Within r²SCAN+rVV10, Mg2PdO4 in P4122 is found to have a net magnetization of 0.00 μB/atom.
Within DFT-r2SCAN, tetragonal BaRh<sub>2</sub>Zn<sub>2</sub> in No. 139 is found to have a net magnetization of 0.00 μB/atom.
Within DFT-r2SCAN, monoclinic Bi<sub>7</sub>Cu<sub>8</sub>GeS<sub>16</sub> in No. 6 is found to have a net magnetization of 0.00 μB/atom.
Ag2WS4 in I-42m was studied in r²SCAN+rVV10, where its net magnetization equals 0.00 μB/atom.
tetragonal AgCd<sub>15</sub>Ge<sub>15</sub>BiAs<sub>32</sub> in No. 81 was studied in HSEsol, where its net magnetization equals 0.00 μB/atom.
Within DFT-r2SCAN, tetragonal HoIr<sub>2</sub>P<sub>2</sub> in No. 139 (remark: 4f moments left out) is found to have a net magnetization of 0.00 μB/atom.
Within r²SCAN+rVV10, monoclinic AgC<sub>2</sub>O<sub>2</sub> in No. 14 is found to have a net magnetization of 0.00 μB/atom.
monoclinic Sc<sub>5</sub>Th<sub>2</sub>Zr<sub>3</sub>C<sub>4</sub>N<sub>6</sub> in No. 8 was studied in DFT-r2SCAN, where its net magnetization equals 0.00 μB/atom.